Calculated properties

KTaN2 in P4/nmm; r2SCAN+rVV10; net spin moment 0.00 μB/atom
Eu2O2I in I4/mmm; r²SCAN (remark: the magnetic order is undecided); net spin moment 2.60 μB/atom